GeC (germanium carbide) [P-6m2] by PET-MAD-S 1.6 (machine-learned potential) (remark: doubtful: it includes the strain energy of another functional's geometry) -> energy difference ΔE with respect to the P63/mmc phase 876.6 meV/atom
BN [F-43m] by r²SCAN+rVV10 (remark: doubtful: it includes the strain energy of another functional's geometry) -> energy difference ΔE with respect to the P63/mmc phase 21.78 meV/atom
HfN [P63mc] by PET-OMAD-S (machine-learned potential) -> energy difference ΔE with respect to the P63/mmc phase 377.9 meV/atom
diamond (carbon) by r2SCAN meta-GGA (remark: doubtful: it includes the strain energy of another functional's geometry) -> energy difference ΔE with respect to the P63/mmc phase 102.8 meV/atom
CuSe (copper monoselenide) [F-43m] by PET-MAD-S 1.6 (machine-learned potential) -> energy difference ΔE with respect to the P63/mmc phase -18.32 meV/atom
cubic STO [Pm-3m] by r2SCAN meta-GGA -> energy difference ΔE with respect to the P63/mmc phase -46.25 meV/atom
CrSb (chromium antimonide) [Cmcm] by GGA-PBE (remark: doubtful: it includes the strain energy of another functional's geometry) -> energy difference ΔE with respect to the P63/mmc phase -0.07 meV/atom
rock-salt indium monotelluride by PBE+D3 (remark: doubtful) -> energy difference ΔE with respect to the P63/mmc phase 8.43 meV/atom
fluorite silicon dioxide by r2SCAN meta-GGA (remark: doubtful: it includes the strain energy of another functional's geometry) -> energy difference ΔE with respect to the P63/mmc phase 1297 meV/atom